Computed values

## diffusion of the interstitial F along the Σ7 (321)[-111] symmetric tilt grain boundary in CsCl-type RuAl
DFT-PBEsol results
remark: not checked against measurements; some host atoms leave their sites in the lowest form
defect segregation energy, E_seg, from the RuAl bulk to the boundary (negative for attraction): -2.20 eV